First-principles data

Compound & Symmetry & Theory & F$_{vib}$ including zero-point energy at 50 K [meV/atom] & F$_{vib}$ including zero-point energy at 100 K [meV/atom] & F$_{vib}$ including zero-point energy at 200 K [meV/atom] & F$_{vib}$ including zero-point energy at 298 K [meV/atom] & F$_{vib}$ including zero-point energy at 600 K [meV/atom] & F$_{vib}$ including zero-point energy at 1000 K [meV/atom] \\
\hline
Nb2CS2 & R-3m & r²SCAN+rVV10 & 56 & 55 & 45 & 27 & -67 & -248 \\